DFT results

compound; space group; system; method; remark; result
K2ZnGe2O6; C222_1; holes; HSE06 + SOC; -; "thermoelectric power at 600 K and a carrier density of 1e+18 cm⁻³ 742 μV K⁻¹; thermoelectric power at 600 K and a carrier density of 1e+19 cm⁻³ 544 μV K⁻¹; thermoelectric power at 600 K and a carrier density of 1e+20 cm⁻³ 348 μV K⁻¹; thermoelectric power at 600 K and a carrier density of 1e+21 cm⁻³ 163 μV K⁻¹"
Ba(OH)2·3H2O; Pnma; holes; HSE06 + SOC; The holes are so heavy that they may hop rather than move in bands, which the calculation assumes; "thermoelectric power at 600 K and a carrier density of 1e+18 cm⁻³ 809 μV K⁻¹; thermoelectric power at 600 K and a carrier density of 1e+19 cm⁻³ 611 μV K⁻¹; thermoelectric power at 600 K and a carrier density of 1e+20 cm⁻³ 413 μV K⁻¹; thermoelectric power at 600 K and a carrier density of 1e+21 cm⁻³ 216 μV K⁻¹"
Rh2TeO6; P42/mnm; electrons; HSE06 + SOC; -; "thermoelectric power at 600 K and a carrier density of 1e+18 cm⁻³ -670 μV K⁻¹; thermoelectric power at 600 K and a carrier density of 1e+19 cm⁻³ -472 μV K⁻¹; thermoelectric power at 600 K and a carrier density of 1e+20 cm⁻³ -276 μV K⁻¹; thermoelectric power at 600 K and a carrier density of 1e+21 cm⁻³ -99 μV K⁻¹"
Sr2Pt3O8; C2/m; holes; r2SCAN + SOC; The undoped crystal's own electrons and holes change the coefficient by 10 μV/K or more up to 10¹⁸ per cm³ at 900 K, and the second set's often at heavier doping and lower temperature too. Those values hang on the gap, and on giving electrons and holes the same relaxation time. r2SCAN usually makes a gap too narrow. HSE06 gives these bands a gap of 2.90 eV; "thermoelectric power at 600 K and a carrier density of 1e+18 cm⁻³ 745 μV K⁻¹; thermoelectric power at 600 K and a carrier density of 1e+19 cm⁻³ 546 μV K⁻¹; thermoelectric power at 600 K and a carrier density of 1e+20 cm⁻³ 348 μV K⁻¹; thermoelectric power at 600 K and a carrier density of 1e+21 cm⁻³ 150 μV K⁻¹"
Ba4Ta2WO12; R3m; holes; HSE06 + SOC; -; "thermoelectric power at 600 K and a carrier density of 1e+18 cm⁻³ 827 μV K⁻¹; thermoelectric power at 600 K and a carrier density of 1e+19 cm⁻³ 629 μV K⁻¹; thermoelectric power at 600 K and a carrier density of 1e+20 cm⁻³ 430 μV K⁻¹; thermoelectric power at 600 K and a carrier density of 1e+21 cm⁻³ 232 μV K⁻¹"
β-Ca3N2; -; electron transport; r2SCAN + SOC; -; "thermoelectric power at 600 K and a carrier density of 1e+18 cm⁻³ -432 μV K⁻¹; thermoelectric power at 600 K and a carrier density of 1e+19 cm⁻³ -240 μV K⁻¹; thermoelectric power at 600 K and a carrier density of 1e+20 cm⁻³ -87 μV K⁻¹"
Se2S; C2; holes; HSE06 + SOC; -; "thermoelectric power at 600 K and a carrier density of 1e+18 cm⁻³ 675 μV K⁻¹; thermoelectric power at 600 K and a carrier density of 1e+19 cm⁻³ 477 μV K⁻¹; thermoelectric power at 600 K and a carrier density of 1e+20 cm⁻³ 280 μV K⁻¹; thermoelectric power at 600 K and a carrier density of 1e+21 cm⁻³ 102 μV K⁻¹"
orthorhombic KSCN; -; holes; r2SCAN + SOC; -; "thermoelectric power at 600 K and a carrier density of 1e+18 cm⁻³ 713 μV K⁻¹; thermoelectric power at 600 K and a carrier density of 1e+19 cm⁻³ 515 μV K⁻¹; thermoelectric power at 600 K and a carrier density of 1e+20 cm⁻³ 318 μV K⁻¹; thermoelectric power at 600 K and a carrier density of 1e+21 cm⁻³ 131 μV K⁻¹"
CaTi(PO4)2; C2/m; electrons; r2SCAN + SOC; -; "thermoelectric power at 600 K and a carrier density of 1e+18 cm⁻³ -780 μV K⁻¹; thermoelectric power at 600 K and a carrier density of 1e+19 cm⁻³ -582 μV K⁻¹; thermoelectric power at 600 K and a carrier density of 1e+20 cm⁻³ -383 μV K⁻¹; thermoelectric power at 600 K and a carrier density of 1e+21 cm⁻³ -181 μV K⁻¹"
InAsF6; R-3; holes; r2SCAN + SOC; The holes are so heavy that they may hop rather than move in bands, which the calculation assumes; "thermoelectric power at 600 K and a carrier density of 1e+18 cm⁻³ 841 μV K⁻¹; thermoelectric power at 600 K and a carrier density of 1e+19 cm⁻³ 643 μV K⁻¹; thermoelectric power at 600 K and a carrier density of 1e+20 cm⁻³ 444 μV K⁻¹; thermoelectric power at 600 K and a carrier density of 1e+21 cm⁻³ 245 μV K⁻¹"
Aurivillius-phase SrBi2Nb2O9; Cmc2_1; holes; r2SCAN + SOC; -; "thermoelectric power at 600 K and a carrier density of 1e+18 cm⁻³ 802 μV K⁻¹; thermoelectric power at 600 K and a carrier density of 1e+19 cm⁻³ 604 μV K⁻¹; thermoelectric power at 600 K and a carrier density of 1e+20 cm⁻³ 406 μV K⁻¹; thermoelectric power at 600 K and a carrier density of 1e+21 cm⁻³ 213 μV K⁻¹"
NbSiSb; P4/nmm; holes; r2SCAN + SOC; The undoped crystal's own electrons and holes change the coefficient by 10 μV/K or more up to 10²¹ per cm³ at 300 K, up to 10²¹ at 600 K and up to 10²¹ at 900 K, and the second set's often at heavier doping and lower temperature too. Those values, of which some even have their sign reversed, hang on the overlap, and on giving electrons and holes the same relaxation time. HSE06 gives these bands no gap; "thermoelectric power at 600 K and a carrier density of 1e+18 cm⁻³ -9 μV K⁻¹; thermoelectric power at 600 K and a carrier density of 1e+19 cm⁻³ -9 μV K⁻¹; thermoelectric power at 600 K and a carrier density of 1e+20 cm⁻³ -8 μV K⁻¹; thermoelectric power at 600 K and a carrier density of 1e+21 cm⁻³ 3 μV K⁻¹"